DFT results

Task: estimate the PET-OMat-S (machine-learned potential) result for cubic LiTaPtZn intermetallic [F-43m].
Answer: lowest zone-center optical phonon frequency (negative if imaginary) 155.3 cm⁻¹

Q: What does r²SCAN give for rhombohedral Sn2Si7C [R3m] ((0001) plane strained biaxially by -0.75%)?
A: The lowest zone-center optical phonon frequency (negative if imaginary) is 52.38 cm⁻¹.

Q: What does PBEsol give for Heusler Co2MnGa ((111) plane strained biaxially by +1%)?
A: The lowest zone-center optical phonon frequency (negative if imaginary) is 223.1 cm⁻¹.

Q: What does PBEsol give for Nb4B2SnTe [P-6m2] (-2.4% uniaxial strain along [11-20])?
A: The lowest zone-center optical phonon frequency (negative if imaginary) is 86.79 cm⁻¹.

Task: estimate the r²SCAN result for monoclinic scandium bismuth oxide ScBiO3 [Cc] (+3% biaxial (100) strain at constant perpendicular cell length).
Answer: lowest zone-center optical phonon frequency (negative if imaginary) 53.75 cm⁻¹, ε_∞ (isotropic average) 5.044 and mean long-wavelength refractive index 2.246

Q: What does PBEsol give for hexagonal vanadium molybdenum aluminum carbide VMo2AlC2 [P63/mmc]?
A: The lowest zone-center optical phonon frequency (negative if imaginary) is 60.91 cm⁻¹, the phonon-limited basal-plane resistivity at 300 K is 21.49 micro-ohm cm, the phonon contribution to the c-axis resistivity at 300 K is 77.17 micro-ohm cm, the e-ph coupling constant is 0.539 and the mean free path l_e of conduction electrons at 300 K is 4.097 nm.

Task: estimate the PBEsol result for tetragonal BaMgGa3 intermetallic [I-4m2].
Answer: lowest zone-center optical phonon frequency (negative if imaginary) 79.60 cm⁻¹

Task: estimate the r²SCAN result for Ga2AlN3 [P3m1] (+1.5% uniaxial strain along [0001]).
Answer: lowest zone-center optical phonon frequency (negative if imaginary) 129.6 cm⁻¹, orientation-averaged phonon thermal conductivity at 300 K 131.5 W/m·K, κ_L perpendicular to c at 300 K 148.8 W/m·K, lattice contribution to the c-axis thermal conductivity at 300 K 97.03 W/m·K and κ_l,avg (300 K, no isotope scattering) 146.0 W/m·K

Task: estimate the PBEsol result for orthorhombic CaAlGaPo4 [I222].
Answer: lowest zone-center optical phonon frequency (negative if imaginary) 32.49 cm⁻¹

Q: What does PET-OMat-S (machine-learned potential) give for Au4Si [I-42m] (-3% uniaxial strain along [110])?
A: The lowest zone-center optical phonon frequency (negative if imaginary) is 21.93 cm⁻¹.

Task: estimate the r²SCAN result for NaOsF6 [R-3m].
Answer: lowest zone-center optical phonon frequency (negative if imaginary) -62.60 cm⁻¹

Task: estimate the PET-OMat-S (machine-learned potential) result for Cs4Na2Li2TeSe3 [Fmm2] (at 1.5 GPa).
Answer: lowest zone-center optical phonon frequency (negative if imaginary) 45.91 cm⁻¹

Q: What does rVV10+SOC give for fluorite-type platinum dialuminide (+2.4% uniaxial deformation along [111])?
A: The lowest zone-center optical phonon frequency (negative if imaginary) is 216.7 cm⁻¹.

Q: What does PET-OMat-S (machine-learned potential) give for tetragonal lanthanum cobalt phosphide LaCoP [I41md] (+1.6% biaxial (001) strain at constant perpendicular cell length)?
A: The lowest zone-center optical phonon frequency (negative if imaginary) is 79.31 cm⁻¹.

Task: estimate the PBEsol result for orthorhombic Ag2PdF3Br [Amm2].
Answer: lowest zone-center optical phonon frequency (negative if imaginary) -34.61 cm⁻¹

Q: What does MACE-MPA-0 (machine-learned potential) give for Sc3CuAl3Si2 [P-62m]?
A: The lowest zone-center optical phonon frequency (negative if imaginary) is 135.3 cm⁻¹.